Simulation summary

Within BEEF-vdW, disilicon dinitride oxide [Cmc21] is found to have an aggregate shear modulus of 96.6 GPa, a polycrystalline elastic modulus E of 231 GPa, a Poisson's ratio (polycrystalline average) of 0.193, a C11 of 300 GPa, a C12 of 70.6 GPa and a C13 of 46.6 GPa. In experiments on Si2ON2 (Cmc21), the shear modulus is 100 GPa (ceramic, extrapolated to zero porosity, MgO additive, ultrasonic phase comparison), the Young's modulus is 222 GPa (ceramic, hot pressed with 5 wt% MgO, 99% dense) and the Poisson's ratio is 0.2 (ceramic, extrapolated to zero porosity, MgO additive, ultrasonic phase comparison).